Computed values

Formula; Space group; Case; Functional; Remark; Result
adsorbate-free (100) surface of Si0.5Ge0.5 with p(2×2)-ordered tilted dimers; -; "C atom (in C2H6N; bonded to 3 H and N; one of 2 alike) of reacted HfCp(NMe2)3 (split into C9H17HfN2 (on Ge) and C2H6N (on Si)), adsorption density 0.82 nm⁻²"; HSE06 ΔSCF on r2SCAN+rVV10 geometries; "not checked against measurements; one random arrangement of the alloy; other products may be lower"; shift in C 1s core-electron binding energy (CEBE) from C coordinated to 3 H and one N in an isolated HfCp(NMe2)3 molecule -0.54 eV
ordered Hf0.5Zr0.5O2; Pc; N atom occupying an O lattice site adjacent to a La atom occupying a Hf lattice site, polar orthorhombic phase, Hf and Zr in alternate (001) planes, charge +1, spin 1/2, on the O site with 2 Hf and 2 Zr at a mean 2.19 Å, about C1 symmetry, nucleus: O with 1 N at 1.36 Å, 1 Hf at 2.27 Å and 2 Zr at 2.35 to 2.38 Å, 1.36 Å from the atom with the most spin; HSE06; this charge is never the stable one; PAW-sphere p spin population of the atom 0.176 electrons
amorphous In-Ga-Zn oxide (In:Ga:Zn = 1:1:4); -; "Zn atom (bonded to 4 O; to 5 O without the defect; 2.59 Å from the defect) at an O vacancy holding one H (charge -1; as H on metal; the missing O was bonded to 1 In, 1 Ga and 2 Zn; nearest metals Ga at 1.9 Å, Zn at 2.1 Å, In at 2.4 Å, Zn at 2.6 Å and In at 3.3 Å)"; LAK on r2SCAN geometries; "such values missed their lab check; a learned potential made the glass; it may ionize in a larger cell; metals trap two of the electrons, and in HSE06 such forms are almost never as stable as charge +1"; ⁶⁷Zn NMR quadrupolar coupling parameter C_Q 17.3 MHz
monoclinic gallium oxide; -; In atom occupying a Ga lattice site adjacent to a Fe atom occupying a Ga lattice site, charge +1, spin 2, on the Ga site with 6 O at a mean 2.00 Å and the Ga site with 6 O at a mean 2.00 Å, about C1 symmetry, nucleus: Ga with 4 O at 1.82 to 1.89 Å, 3.39 Å from the atom with the most spin; DD-PBE0 on HSE06 geometries; the ground state is unsure; "e²qQ/h for ⁶⁹Ga 23.6 MHz; Voronoi atomic spin population ρ 0.005 electrons"
Si52N56H16 supercell representing Si-rich amorphous SiN:H with 13 at% H; -; reaction Si-Si + H2 → Si-H + H-Si of one molecule with one Si-Si bond, at one 2.37 Å bond picked as typical, with the attacked Si bonded to 2 N and 2 Si, and the leaving Si to 1 H, 2 N and 1 Si at angles of 100°, 114° and 119° to the bond; r2SCAN on r2SCAN+rVV10 geometries; "barely checked against measurements; the glass is a bond-switching model; other bonds change too; probably about 0.2 eV too low, to judge by coupled cluster on molecules; the highest of 2 saddles; a higher saddle may lie on the way"; "TS energy (relative to the isolated molecule and bare glass) 2.83 eV; activation energy relative to the molecule's lowest-energy state next to the bond 2.84 eV"
AlEt3 adsorbed on Si(111), with one Cl on each top Si atom; -; 0.87 intact molecules per nm²; HSE06-D3//r2SCAN+rVV10; "not checked against measurements; counts from the monomer, though the vapour can be largely dimers"; E_ads (negative for stable adsorption) -0.58 eV
Hf site occupied by Y in a stack of amorphous HfO2 between two TiN(001) contacts; -; site coordinated to 1 N and 5 O, 2.4 Å from the electrode's surface plane at interface 1, 8.6×10¹³ cm⁻²; PBEsol; "one site in one model; another form of the defect shifts it differently; only its sign was checked against measurements"; shift of the metal/oxide barrier for electrons (positive toward higher effective work function) 0.30 eV
4H-SiC; P63mc; Ga on Si's site next to P on Si's site, 4H polytype, charge 0, on the Si site with 4 C at 1.89 to 1.90 Å and the Si site with 4 C at 1.88 to 1.89 Å, atom: Ga with 4 C at 1.99 to 2.03 Å, part of the defect; PBEsol ΔSCF on r2SCAN geometries; such values missed their lab check, which had only other elements; ΔEB(Ga 2p) relative to Ga_Si (q = -1) 0.46 eV
anatase TiO2; I41/amd; Er on Ti's site; HSE06; "the carriers may be the host's own; a charge may not be stable; a further charge may be stable; not checked against measurements"; maximum stable charge state 3 e
indium antimonide (InSb); F-43m; pure shear stress on the (111) plane in the [-1-12] direction; RPBE; not checked against measurements; γ_eng at τ_peak 28 %
CHOH* on N(CH3)2-precovered Mo(321), 3.6 N(CH3)2 nm⁻²; -; surface cell area 1.11 nm²; rev-vdW-DF2; "this method missed its lab check on clean surfaces; an adsorbed state may be short-lived"; "formation energy taking CH4(g), H2O(g) and H2(g) as reference states 1.28 eV; shift in adsorption energy vs. the clean surface (positive if weaker) 0.36 eV"
reaction HfCp2N* + H* → HfCpN* + CpH* on Hf/N-terminated HfN(100); -; -; harmonic transition-state theory on RPBE//rev-vdW-DF2; "the saddle is only one stage's, and another may be higher; the barrier may be far too high, as the path may not begin at the reactant's lowest pose; DFT didn't follow the whole path"; log10 of the reverse reaction rate per site in s⁻¹ at unit coverages and 300 °C 1.4
MgZnSe2; P-4m2; Ge on Se's site, an ordered alloy; DD-RSH-CAM; -; "(-1/-2) defect level above the top of the valence band 3.45 eV; (-1/-2) defect level below the bottom of the conduction band 0.30 eV"
rutile SnO2(110) hydroxylated to 4.7 terminal OH and 4.7 bridging OH per nm²; -; "C atom (in C2H5O; bonded to 3 H and C) of the adsorbed product of the step OH* + EtOH → OEt* + H2O, adsorption density 0.78 nm⁻²"; HSE06 ΔSCF on r2SCAN+rVV10 geometries; "its lab check passed, but had no case like this; the product may have lower forms"; C 1s core-level binding energy (CLBE, from the surface's pre-adsorption vacuum level, aligned to one measured peak) 289.83 eV
4H-SiC with a nitrided SiO2 dielectric on its polar faces; -; "C atom (bonded to 1 H at 1.11 Å and 3 Si at 1.87 to 1.93 Å; bonded to the added H; 0.9 Å into the 4H-SiC from the interface at the Si face (0001) of 4H-SiC) at interstitial H (charge +1; 2.0 Å into the 4H-SiC from the interface at the Si face (0001) of 4H-SiC) in a stack"; r2SCAN ΔSCF on HSE06 geometries; "atoms' shifts narrowly missed their lab check; one small model of the interface"; C 1s binding energy shift with respect to the average in the interior of defect-free 4H-SiC 1.13 eV
amorphous In-Ga-Zn oxide (In:Ga:Zn = 2:1:2); -; O atom (neighbours Ga at 1.86 Å (which has 5 O), Zn at 2.01 Å (4 O), In at 2.08 Å (5 O)), defect-free, quenched sample 5, 1 eV broadening, energy scale calibrated to ZnO's measured peak; r2SCAN with half a core hole; "such values missed their lab check; a learned potential made the glass"; "O K-edge absorption onset at a cross section of 0.25 Mb 531.62 eV; O K-edge absorption centroid position in the 528–548 eV window 538.64 eV; energy of the 1st of 3 peaks in the oxygen K-edge X-ray absorption spectrum 534.8 eV; energy position of oxygen K-edge XANES peak 2 of 3 536.2 eV; E_peak (O K-edge absorption, peak 3 of 3) 542.8 eV"